Calculated properties

- P segregated to a substitutional site at the Σ5 (210)[001] STGB in fcc Cu, one P atom per 0.14 nm² of boundary, pulled along its normal at 0 K with the lateral lattice held, 30-site bicrystal 3.6 Å across at its narrowest with boundaries 12 Å apart, strain counted from the clean bicrystal's length: r²SCAN most-stretched Cu–Cu bond length at 0% strain 2.76 Å, largest interstitial hole radius at 0% strain, measured to the nearest atom centre 1.8 Å